DFT results

Q: What does DFT (PBEsol) give for delafossite PdCoO2(11-20) surface (R-3m) (film thickness 8.4 Å)?
A: The surface energy is 1.73 J/m2.

Q: What does RPBE give for orthorhombic In2PBr(100) surface (Pmn2_1) (film thickness 8.3 Å) (remark: doubtful: it includes the strain energy of another functional's geometry)?
A: The surface energy is -0.07 J/m2.

Q: What does SevenNet-0 (machine-learned potential) give for trigonal KAgIn2Se2(11-20) surface (P-3m1) (film thickness 8.1 Å)?
A: The surface energy is 0.24 J/m2.

Q: What does PET-MAD-S 1.6 (machine-learned potential) give for cubic BaCl2(111) surface (film thickness 16.7 Å)?
A: The surface energy is 0.23 J/m2.

As measured, Ag (Fm-3m) has a mean surface energy of 1.14 J/m² (crystal-vapour).
Task: estimate the DFT (LDA) result for 3C-Ag(001) surface (film thickness 8.1 Å) (remark: doubtful: it includes the strain energy of another functional's geometry).
Answer: surface energy 1.28 J/m2

Q: What does DFT (PBE) give for cubic Be2MnCo(110) surface (Fm-3m) (film thickness 3.7 Å) (remark: doubtful: it includes the strain energy of another functional's geometry)?
A: The surface energy is 2.58 J/m2.

Task: estimate the rVV10 result for tetragonal CoNiSi4(101) surface (P4/mmm) (film thickness 12.3 Å) (remark: doubtful: it includes the strain energy of another functional's geometry).
Answer: surface energy 1.40 J/m2

Task: estimate the DFT (PBE) result for the (001) surface of Sr2AgO4 (I4/mmm) (18.7 Å film) (remark: doubtful).
Answer: surface energy 0.68 J/m2

Q: What does DFT (PBEsol) give for the (100) surface of TiAu2 (I4/mmm) (5.1 Å film)?
A: The surface energy is 2.00 J/m2.

Q: What does rigid-ion Morse (force field) give for tetragonal ordered Mg0.2Zn0.8O(110) surface (I4/mmm) (film thickness 8.5 Å)?
A: The surface energy is 1.03 J/m2.

Task: estimate the SevenNet-l3i5 (machine-learned potential) result for monoclinic AgCuO2(010) surface (C2/m) (film thickness 8.5 Å).
Answer: surface energy 1.15 J/m2

Task: estimate the SevenNet-0 (machine-learned potential) result for the (11-20) surface of BaSi2 (P6/mmm) (10.3 Å film).
Answer: surface energy 0.30 J/m2

Task: estimate the PET-OMAD-S (machine-learned potential) result for the (110) surface of RuIrSi2 (P4/mmm) (10.5 Å film).
Answer: surface energy 0.96 J/m2

Task: estimate the DFT (PBE) result for monoclinic CoGe(100) surface (film thickness 17.1 Å) (remark: doubtful: it includes the strain energy of another functional's geometry).
Answer: surface energy 1.63 J/m2

Task: estimate the DFT (r2SCAN) result for rhombohedral SnGeSeTe(11-20) surface (R3m) (film thickness 8.4 Å).
Answer: surface energy 0.24 J/m2

Task: estimate the AM05 result for a (010) slab of alumotantite (AlTaO4) (film thickness 16.9 Å) (remark: doubtful: it includes the strain energy of another functional's geometry).
Answer: surface energy 1.46 J/m2

Task: estimate the DFT (PBE) result for CsCl-type CoSi(110) surface (Pm-3m) (film thickness 5.8 Å) (remark: doubtful: it includes the strain energy of another functional's geometry).
Answer: surface energy 0.92 J/m2

Task: estimate the DFT (LDA) result for tetragonal Li3Cl2I(100) surface (I4/mmm) (film thickness 3.9 Å).
Answer: surface energy 0.22 J/m2

Q: What does DFT (PBE) give for orthorhombic BaCoMnGe2(010) surface (Fdd2) (film thickness 5.3 Å)?
A: The surface energy is 0.90 J/m2.

Q: What does DFT (r2SCAN) give for hexagonal La2O2S(10-11) surface (film thickness 9.3 Å)?
A: The surface energy is 0.62 J/m2.

Q: What does DFT (PBEsol) give for orthorhombic ordered AlP0.2As0.8(100) surface (Imm2) (film thickness 4.0 Å)?
A: The surface energy is 0.70 J/m2.

Q: What does WC give for CdI2-type NiTe2(10-10) surface (film thickness 16.6 Å) (remark: doubtful: it includes the strain energy of another functional's geometry)?
A: The surface energy is 0.73 J/m2.

Task: estimate the DFT (PBEsol) result for monoclinic YScInN3(100) surface (C2/m) (film thickness 14.7 Å).
Answer: surface energy 2.39 J/m2

Task: estimate the WC result for orthorhombic ordered Ge0.5Si0.5O2(100) surface (Cmmm) (film thickness 12.1 Å) (remark: doubtful: it includes the strain energy of another functional's geometry).
Answer: surface energy 1.41 J/m2

Q: What does DFT (PBEsol) give for orthorhombic MnCoB4(110) surface (Pmm2) (film thickness 4.7 Å) (remark: doubtful)?
A: The surface energy is 2.72 J/m2.

Task: estimate the DFT (PBE) result for cubic Al3Ag(111) surface (Pm-3m) (film thickness 18.8 Å).
Answer: surface energy 0.59 J/m2

Task: estimate the DFT (PBEsol) result for hexagonal ordered CaCl1.5Br0.5(11-20) surface (P-6m2) (film thickness 4.7 Å).
Answer: surface energy 0.11 J/m2

Task: estimate the DFT (r2SCAN) result for trigonal TlIn2P3(11-20) surface (P3m1) (film thickness 4.2 Å) (remark: doubtful: it includes the strain energy of another functional's geometry).
Answer: surface energy 0.52 J/m2

Q: What does DFT (PBEsol) give for tetragonal TiTaO4(110) surface (I4_1md) (film thickness 7.1 Å)?
A: The surface energy is 1.02 J/m2.

Measurements on SiO2 (phase not stated) find a mean surface energy of 0.2577 J/m² (powder, filler surface in air, sum of dispersion and polar components, gravimetric wetting measurement).
Task: estimate the DFT (PBEsol) result for α-cristobalite SiO2(001) surface (film thickness 5.3 Å).
Answer: surface energy 2.05 J/m2

Q: What does PET-OMAD-S (machine-learned potential) give for the (010) surface of Ag2CuSn (P21/m) (9.1 Å film)?
A: The surface energy is 0.85 J/m2.

As measured, the (110) surface of InAs (F-43m) has a surface energy of 0.43 J/m² (single crystal, (110) face, indentation).
Q: What does DFT (PBE) give for zinc-blende InAs(110) surface (F-43m) (film thickness 6.6 Å)?
A: The surface energy is 0.48 J/m2.